First-principles data

formula & space group & system & functional & remark & result \\
\hline
Dy4CrMn3BeB15 & Pm & - & r2SCAN & 4f moments left out & magnetic moment 0.00 μB/atom \\
SbAs9Cl26 & P1 & gap: HSE06, wavelength: 589, thickness: 500 & r²SCAN with independent particles and HSE06's gap, at long wavelengths & - & long-wave refractive index by independent particles 1.97; long-wave birefringence by independent particles 0.242 \\
ScIr3B & P4/mbm & - & r2SCAN & the magnetic order is undecided & largest atomic moment 0.22 μB; magnetisation 0.00 T; size of the spin polarisation at Fermi level 0.00 %; lead of parallel spins over the best other order -3 meV per magnetic atom \\
KYHf2N4 & R-3m & - & r2SCAN & - & bulk modulus 146 GPa \\